DFT results

harmonic transition-state theory on r2SCAN+rVV10//rev-vdW-DF2 gives the bond scission of adsorbed NH2NH that gives NHNH* and H* on tungsten (110) (remark: the same calculation in rev-vdW-DF2 missed its lab check on barriers) a log10 of the forward rate constant in s⁻¹ (200 °C) of 4.2, a log10 of the forward rate constant in s⁻¹ (300 °C) of 5.9, a log10 of the forward rate constant in s⁻¹ (400 °C) of 7.1 and a log10 of the backward rate constant in s⁻¹ (300 °C, per site at unit coverages) of -4.3.

harmonic transition-state theory on optB88-vdW//rev-vdW-DF2 gives the reaction Ir(EtCp)(chd)* → Ir(EtCp)* + chd* on Ir(211) precovered with 1.6 (EtCp) per nm² (1.82 nm² cell, chd: 1,3-cyclohexadiene) (remark: the same calculation in rev-vdW-DF2 missed its lab check on clean surfaces' barriers; may be too fast, as any rise to the separated fragments isn't counted) a log10 of the forward rate constant in s⁻¹ (200 °C) of 6.5, a log10 of the forward rate constant in s⁻¹ (300 °C) of 7.7, a log10 of the forward rate constant in s⁻¹ (400 °C) of 8.5 and a log10 of the reaction probability per collision from the gas (300 °C, if the layer doesn't block it) of 0.0.